Simulation summary

Compound	Symmetry	System	Method	Remark	Result
4H-SiC	-	(Cl$_{\mathrm{C}}$–O$_{\mathrm{i}}$) defect complex, 4H polytype, charge 0, spin 1/2, on the quasi-cubic site of C, about Cs symmetry, nucleus: O with 3 Si at 1.68 to 1.99 Å, part of the defect, 3.91 Å from the atom with the most spin	hybrid DFT (HSE06)	-	isotropic ¹⁷O hyperfine constant A$_{iso}$ -2.34 MHz; ¹⁷O dipolar hyperfine coupling T (A∥ = a$_{iso}$ + 2T) -0.17 MHz; oxygen-17 quadrupole coupling constant (QCC) 4.80 MHz; asymmetry of the EFG tensor 0.82; Voronoi spin population of the atom 0.001 electrons; integrated p spin density inside the atomic PAW sphere 0.001 electrons
MoCl5 adsorbed on β-Si3N4(0001) with 6.0 NH2 and 6.0 NH per nm²	-	coverage 0.67 per nm², intact	r2SCAN+rVV10 in VASP	not checked against measurements; the gap nearly closes, so it's sensitive to the cell and method	adsorption energy E$_{ads}$ (negative = exothermic) -1.52 eV
loss of SiH$_{3}$ from SnH$_{2}$(SiH$_{3}$) to give SnH$_{2}$ in the gas phase	-	-	B2GP-PLYP-D3(BJ)//ωB97X-D3(BJ)	not checked against measurements	BDE(0 K) 1.75 eV
β-Ga$_{2}$O$_{3}$	-	point defect Pd$_{\mathrm{i}}$	DD-RSH-CAM	a lower state may be missing; less sure for a partly filled d or f shell; the host's gap may be too wide; this method missed its lab check	(+4/+2) defect level above the top of the valence band 2.06 eV; (+4/+2) defect level below the bottom of the conduction band 3.69 eV; (+2/+1) defect level above the top of the valence band 3.00 eV; (+2/+1) defect level below the bottom of the conduction band 2.74 eV; (+1/0) defect level above the top of the valence band 4.08 eV; (+1/0) defect level below the bottom of the conduction band 1.67 eV
reaction producing In(OH)$_{2}$(NH$_{2}$)(H$_{2}$O) plus InF$_{2}$(OH)(H$_{2}$O) from In(OH)$_{2}$(NHInF(OH)(H$_{2}$O))(H$_{2}$O) and HF in aqueous medium	-	in pure water, 1 M undissociated molecules, continuum solvation only	DLPNO-CCSD(T)/CBS//B3LYP-D4 plus ωB97M-V/SMD solvation	checked against only a few measurements; the continuum hydrates HF too weakly	ΔG at 25 °C -27.4 kJ mol⁻¹
Y$_{5}$Ge$_{4}$	Cmce, No. 64	crystal structure from r²SCAN, cell edges b, c, a in order of increasing length	r2SCAN+SOC	-	ballistic-limit conductance per cross-sectional area, current crossing the (111) plane 0.249 ×10¹⁵ S/m²
gas-phase dissociative ionization e⁻ + GaCpCl2 → GaCl2⁺ + Cp + 2 e⁻	-	-	B2GP-PLYP-D3(BJ)//ωB97X-D3(BJ)	not checked against measurements	thermochemical reaction threshold ΔE(0 K) 10.86 eV
the gas-phase dissociative electron attachment e⁻ + GaMe2(OH2) → GaMe2⁻ + H2O	-	-	CCSD(T)//ωB97X-D3(BJ)	not checked against measurements	thermochemical reaction threshold ΔE(0 K) -0.76 eV
low-density non-crystalline InGaZnO$_{4}$ (mass density 5.53 g/cm³)	-	Ga atom (bonded to 4 O; 2.48 Å from the defect) at an O vacancy (charge +2; the missing O was bonded to 3 In and 1 Ga; nearest metals In at 1.7 Å, Ga at 2.5 Å, In at 2.5 Å, In at 2.6 Å and Zn at 3.0 Å)	DFT (r2SCAN)	not checked against measurements; a learned potential made the glass; includes a lasting rearrangement of the glass; without the cell's charged background, about 0.2 eV higher per unit of positive charge; with the core hole its sign may differ	Ga 1s binding energy shift without final-state effects, relative to the Ga average in the defect-free film -0.09 eV; initial-state chemical shift of the Ga 1s XPS binding energy from the same atom's defect-free value 0.16 eV
non-polar orthorhombic (Pbcn) HfO2 with Al on 3.12% of the cation sites and Nb on 3.12% of the cation sites	-	stress-free, one quasi-random Hf30AlNbO64 cell	HSE06 on r2SCAN+rVV10 geometries	not checked against measurements	E$_{HOMO}$ − E$_{HOMO}$(polar Pca2_1 phase), anion-aligned -0.30 eV; conduction-band-minimum shift from the polar Pca21 phase's value, anion-aligned 0.22 eV
gaseous SnMe3(acac)⁺	-	doublet, cation of: (acetylacetonato)trimethyltin	ωB97X-D3(BJ)	-	highest Hirshfeld spin population among the methyl ligands 0.82; Hirshfeld spin population on the acetylacetonato ligand 0.02
amorphous SiO2 with one OH group to six Si (modelled as Si36O75H6)	-	reaction Si-O + NH3 → Si-NH2 + H-O of one molecule with one Si-O bond, at one 1.61 Å bond picked as typical, with the attacked Si bonded to 4 O, and the leaving O to 2 Si at an angle of 134° to the bond, at the transition state	r2SCAN+rVV10	the glass is a bond-switching model	net atomic charge on the attacked Si (Bader) 3.23 e; Bader effective charge of the departing O atom -1.55 e; QTAIM charge of the molecule's N atom -1.53 e; Bader charge q(H) of the transferred atom 0.55 e
gaseous GaMe3(NMe3)	-	name: trimethyl(trimethylamine)gallium	ωB97X-D3(BJ)	-	zero-point energy E$_{ZP}$ 6.313 eV
bare W(110)	-	reaction Hf(OtBu)4 → Hf(OtBu)3* + OtBu* (Hf(OtBu)4 = tetrakis(tert-butoxo)hafnium) at a full inhibitor layer of butanethiol (bound by BuSH → C4H9* + S* + ½ H2; 2.7 per nm²), less one molecule per cell,, 1.48 nm² cell, gas at 10 Pa	transition-state theory on rev-vdW-DF2//r2SCAN+rVV10	not checked against measurements; from a constrained structure, not a true saddle; the inhibitors move aside, over an unknown barrier; with estimated vibrations	lg(k/s⁻¹) for the reaction starting from the adsorbed state, 250 °C -2.2
Ir(111) slab with a single B-for-Ir substitution at 4.4 Å depth	-	B displaced from the lattice site after relaxation	BEEF-vdW on rescaled rev-vdW-DF2 geometries	the same calculation in rev-vdW-DF2 missed its lab check on pure metals	ΔE$_{sub}$ (B from BH$_{3}$(g) − 3/2 H$_{2}$(g), Ir to Ir(s)) 0.78 eV
H-passivated Si(110) with a single H bonded to every outermost Si atom	-	reaction Si-H* + Si2H6 → Si-SiH3* + SiH4, surface cell area 1.25 nm²	r2SCAN+rVV10	-	d$_{TS}$(H–Si) of the bond formed in the reaction 1.92 Å; Si-Si separation at the saddle point (bond formed in the reaction) 2.53 Å; d$_{TS}$(Si–H) of the bond cleaved in the reaction 1.88 Å; Si-Si distance at the transition state, for a bond that the reaction breaks 2.45 Å; lower limit of the transition-state imaginary frequency 804 1/cm; ΔZPE‡ relative to the separated reactants -0.02 eV
α-quartz SiO$_{2}$(0001) slab terminated with 9.7 fluorine atoms per nm²	-	etch step (*O)2SiF2 + HF(g) + NH3(g) → (*O)SiF3 + *OH + NH3(g) (HF breaking the Si-O back bond, with NH3 as the proton's relay), cell area 1.44 nm²	r2SCAN+rVV10	-	outward surface dipole change per cell from before to after the step, with any gas-phase product removed -0.04 e Å
gaseous SnH3Br	-	name: bromotrihydridotin	binary-encounter-Bethe (BEB) theory on Hartree-Fock orbitals with an ωB97M-V threshold	not checked against measurements	total electron-impact ionization cross section at 100 eV 8.57 Å²; total electron-impact ionization cross section at 200 eV 6.25 Å²; total electron-impact ionization cross section at 500 eV 3.43 Å²; total electron-impact ionization cross section at 1000 eV 2.02 Å²
gaseous FeCpH(CO)2	-	name: dicarbonyl(cyclopentadienyl)hydridoiron	ωB97M-V//ωB97X-D3(BJ)	-	energy of the relaxed cation relative to the cation at the neutral geometry -0.46 eV
one Cu atom on free-standing monolayer 1H-WSe2 with a vacancy of one W and all its six Se neighbours	-	where it lands, in a periodic sheet of 74 atoms	r2SCAN+rVV10	-	ε$_{HOMO}$ relative to E$_{vac}$ on the atom's side -5.23 eV; energy of the lowest unoccupied state referenced to the atom-side vacuum level -5.03 eV
interstitial La atom in a-SiO$_{2}$ with an OH:Si ratio of 1:6	-	total charge +1, sample mean over the set of cells	DFT (r2SCAN)	the glass is a bond-switching model; a saddle is unconfirmed	Bader atomic charge of La at the TS of the hop 2.21 e; total magnetisation at the diffusion saddle point 0 Bohr magnetons; minimum La–neighbour separation at the saddle point of the migration path 2.08 Å; deformation energy of the glass at the diffusion transition state 10.21 eV
aqueous conversion of [La(C3H2O4)(H2O)8]⁺ (capped square antiprismatic, singlet, ligand bound by 1 carboxyl O) to [La(C3H2O4)(H2O)7]⁺ (square antiprismatic, singlet, ligand bound by 1 carboxyl O)	-	balanced by liquid water; ligand, in any protonation state: malonate	PBE0-D3(BJ)/SMD//B3LYP-D4 with no outer waters	not checked against measurements	ΔG°(25 °C) -8.8 kJ mol⁻¹
gas-phase reaction Zr(NMe2)2(OH)2 → Zr(NMe2)2(OH) + OH	-	-	ωB97M(2)//PBE0-D3(BJ)	not checked against measurements	enthalpy of bond dissociation at 298 K 524.2 kJ mol⁻¹
electron-attachment-induced cleavage of vapor-phase WCl$_{5}$(OH) into neutral WCl$_{4}$(OH) and the atomic chlorine anion	-	-	B2GP-PLYP-D3(BJ)//ωB97X-D3(BJ)	not checked against measurements	thermochemical reaction threshold ΔE(0 K) -1.22 eV
GaN (P63mc) with Ge on 2.08% of the N sites (9.2×10²⁰ cm⁻³)	-	periodic array of neutral dopants, at the undoped r2SCAN lattice, no spin-orbit coupling	DFT (r2SCAN)	not checked against measurements; one dopant per cell can't show mixed charge states	number of free carriers per dopant atom in the host bands 0.00
gaseous SiCl2	-	name: silicon dichloride	binary-encounter-Bethe (BEB) theory on Hartree-Fock orbitals with an ωB97M-V threshold	not checked against measurements	total electron-impact ionization cross section at 100 eV 8.81 Å²; total electron-impact ionization cross section at 200 eV 6.68 Å²; total electron-impact ionization cross section at 500 eV 3.77 Å²; total electron-impact ionization cross section at 1000 eV 2.25 Å²
V3PN	Cmcm	-	PBEsol + Boltzmann transport	the same calculation in r2SCAN missed its lab check; the phonons aren't converged; the mean free path is too short for Boltzmann transport to be reliable	phonon-limited electrical resistivity along a at 673 K 175 μΩ-cm; phonon-limited electrical resistivity along b at 673 K 259 μΩ-cm; c-axis phonon-limited resistivity at 673 K 122 μΩ-cm; direction-averaged phonon-limited resistivity at 673 K 168 μΩ-cm
c-HfO$_{2}$ (111) slab in vacuum (Fm-3m, 4 cation layers)	-	clean surface, symmetry-constrained	LDA on r2SCAN+rVV10 geometries	not checked against measurements; keeps its phase only while its symmetry is held	surface energy per unit area (mean of both faces) 1.30 J/m2; energy with respect to the bulk monoclinic (P21/c) phase 611.9 meV per cation; unsigned vacuum potential jump ΔV$_{vac}$ between opposite faces 0.00 eV
gas-phase protolysis MoOCl4 + (CH3)2NNH2 → MoO(CH3N(CH3)NH)Cl3 + HCl	-	-	ωB97X-D3(BJ)	-	Δ‡S at 298 K and 1 bar (singlet PES, referenced to separated reactants) -195.7 J/(mol K); zero-point energy of the singlet transition state relative to the separated reactants -4.7 kJ mol⁻¹
B$_{2}$H$_{6}$ adsorption complex on clean Co(0001)	-	coverage 1.19 per nm², reacted: split into B2H5 (on Co) and H (on Co), 2 B-H bonds opened	vdW-DF2	the same calculation in r2SCAN+rVV10 missed its lab check	E$_{ads}$ for reactive adsorption from the gas phase (negative if exothermic) -0.71 eV
C	Fd-3m	Sn on C's site, neutral, 1e20 defects/cm³	r2SCAN + T-matrix and Boltzmann transport	this method missed its lab check	κ$_{L}$ at 200 K 624 W m-1 K-1; κ$_{L}$ at 400 K 432 W m-1 K-1; κ$_{L}$ at 600 K 394 W m-1 K-1
an isolated pair of neutral Ni and Hg atoms	-	lowest electronic state found, head-on collision, by centre-of-mass energy	scalar-relativistic MP2	not checked against measurements; far from CCSD(T), as second order isn't enough	apsis of the collision at 1 eV 2.019 Å